Within r2SCAN on HSE06 geometries, a pair made of Lu incorporated on the Hf sublattice and Sc incorporated on the Hf sublattice in m-hafnium dioxide (charge -1, spin 1/2, about C1 symmetry, nucleus: Sc with 7 O at 2.06 to 2.25 Å, part of the defect, 2.1 Å from the atom with the most spin) (remark: this charge is never the stable one) is found to have a Voronoi spin population of the atom of -0.015 electrons.
Within HSE06, a pair made of Ge incorporated on the Al sublattice and Y incorporated on the Al sublattice in corundum (aluminium oxide) (charge 0, spin 1/2, about C3 symmetry, nucleus: Y with 6 O at 2.07 to 2.27 Å, part of the defect, 2.98 Å from the atom with the most spin) (remark: this charge is never the stable one) is found to have a Voronoi spin population of the atom of -0.001 electrons, a spin-up minus spin-down p occupation in the atom's PAW sphere of -0.001 electrons and a d-orbital spin population in the atom's PAW sphere of -0.002 electrons.
Tc incorporated on the Si sublattice in beta-trisilicon tetranitride (space group No. 176) (charge 0, spin 1/2, about Cs symmetry, nucleus: Si with 4 N at 1.70 to 1.74 Å, 3.01 Å from the atom with the most spin, mean of 2 alike) was studied in DD-PBE0 on HSE06 geometries, where its Voronoi spin population of the atom equals 0.005 electrons.
A pair made of C incorporated on the O sublattice and Nb incorporated on the Zr sublattice in monoclinic zirconium oxide (charge 0, spin 1/2, on the O site with 4 Zr at a mean 2.21 Å, about C1 symmetry, nucleus: Zr with 6 O at 2.04 to 2.32 Å and 1 C at 2.27 Å, 2.27 Å from the atom with the most spin) was studied in DD-PBE0 on HSE06 geometries (remark: this charge is never the stable one), where its Voronoi spin population of the atom equals 0.026 electrons.
A pair made of Al incorporated on the Hf sublattice and Ti incorporated on the Hf sublattice in ordered Hf₀.₅Zr₀.₅O₂ (space group No. 7) (polar orthorhombic phase, Hf and Zr in alternate (001) planes, charge 0, spin 1/2, about C1 symmetry, nucleus: Ti with 7 O at 1.84 to 2.71 Å, part of the defect, 2.71 Å from the atom with the most spin) was studied in PBEsol on HSE06 geometries (remark: a lower, rearranged state exists), where its Voronoi spin population of the atom equals -0.004 electrons.
Within HSE06, a pair made of Li incorporated on the Ga sublattice and P incorporated on the N sublattice in wurtzite gallium(III) nitride (space group No. 186) (charge +1, spin 1/2, about C1 symmetry, nucleus: P with 1 N at 1.75 Å, 1 Li at 2.28 Å and 2 Ga at 2.32 to 2.33 Å, part of the defect and with the most spin) (remark: this charge is never the stable one) is found to have a Voronoi spin population of the atom of 0.470 electrons, a PAW-sphere s spin population of the atom of 0.019 electrons, a spin-up minus spin-down p occupation in the atom's PAW sphere of 0.276 electrons and a d-orbital spin population in the atom's PAW sphere of 0.006 electrons.
A P-on-In antisite defect in ZB indium(III) phosphide (charge +1, spin 1/2, about C3v symmetry, nucleus: P with 4 P at 2.28 to 2.61 Å, part of the defect, 2.61 Å from the atom with the most spin) was studied in PBEsol on HSE06 geometries (remark: its structure isn't quite that of the measured centre), where its Voronoi spin population of the atom equals 0.145 electrons.
Within PBEsol on HSE06 geometries, Pt on Si's site next to Se on Si's site in diamond cubic Si (space group Fd-3m) (charge 0, spin 1, about C3v symmetry, nucleus: Pt with 3 Si at 2.31 to 2.32 Å and 1 Se at 2.50 Å, part of the defect and with the most spin) (remark: the ground state is unsure; a mean over unlike nuclei or directions; not a gapped ground state in this method; sensitive to the k-mesh) is found to have a Voronoi spin population of the atom of 0.198 electrons.
Mo incorporated on the Ti sublattice in rutile titania (charge +1, spin 1/2, about Cs symmetry, nucleus: Ti with 6 O at 1.94 to 2.01 Å, 3.6 Å from the atom with the most spin, mean of 2 alike) was studied in PBEsol on HSE06 geometries (remark: its structure isn't quite that of the measured centre), where its Voronoi spin population of the atom equals 0.021 electrons.
Within HSE06, Zn on La's site in hexagonal La2O3 (space group P-3m1) (charge +1, spin 1, about Cs symmetry, nucleus: La with 7 O at 2.30 to 2.70 Å, 2.7 Å from the atom with the most spin, mean of 2 alike) (remark: a lower, rearranged state exists) is found to have a Voronoi spin population of the atom of 0.011 electrons, a PAW-sphere s spin population of the atom of 0.001 electrons, a spin-up minus spin-down p occupation in the atom's PAW sphere of 0.009 electrons, a d-orbital spin population in the atom's PAW sphere of -0.003 electrons and a N_f↑ − N_f↓ in the atom's PAW sphere of 0.003 electrons.
Au on Si's site in 4H-SiC (space group P63mc) (4H polytype, charge 0, spin 3/2, on the hexagonal site of Si, about C3v symmetry, nucleus: Au with 4 C at 2.12 to 2.13 Å, part of the defect and with the most spin) was studied in DD-PBE0 on HSE06 geometries, where its Voronoi spin population of the atom equals 0.614 electrons.
Tc incorporated on the Ti sublattice in tetragonal strontium titanium oxide (space group No. 140) (charge -1, spin 1, about C2h symmetry, nucleus: Ti with 6 O at 1.92 to 1.99 Å, 3.9 Å from the atom with the most spin, mean of 2 alike) was studied in HSE06 (remark: some of the distortion may be the host's own), where its Voronoi spin population of the atom equals 0.026 electrons and its d-orbital spin population in the atom's PAW sphere equals 0.026 electrons.
Within HSE06, a pair made of S incorporated on the O sublattice and a missing Si atom in alpha-quartz silicon dioxide (space group No. 154) (charge -1, spin 1/2, about C1 symmetry, nucleus: Si with 4 O at 1.58 to 1.65 Å, 3.23 Å from the atom with the most spin) (remark: this charge is never the stable one) is found to have a Voronoi spin population of the atom of 0.011 electrons, a spin-up minus spin-down p occupation in the atom's PAW sphere of 0.003 electrons and a d-orbital spin population in the atom's PAW sphere of 0.006 electrons.
Within DD-PBE0 on HSE06 geometries, vanadium incorporated on the Si sublattice in sinoite (disilicon dinitride oxide) (charge 0, spin 1/2, about C1 symmetry, nucleus: Si with 1 O at 1.62 Å and 3 N at 1.71 to 1.73 Å, 3.16 Å from the atom with the most spin) is found to have a Voronoi spin population of the atom of 0.006 electrons.
Within DD-PBE0 on HSE06 geometries, a pair made of S incorporated on the P sublattice and a missing Ga atom in zinc-blende gallium(III) phosphide (space group No. 216) (charge -1, spin 1/2, about Cs symmetry, nucleus: Ga with 4 P at 2.37 to 2.41 Å, 2.37 Å from the atom with the most spin, mean of 2 alike) is found to have a Voronoi spin population of the atom of 0.026 electrons.
Within r2SCAN on HSE06 geometries, Au incorporated on the Mg sublattice in rock-salt magnesia (charge +1, spin 1, about Oh symmetry, nucleus: Au with 6 O at 2.17 Å, part of the defect and with the most spin) is found to have a Voronoi spin population of the atom of 0.889 electrons.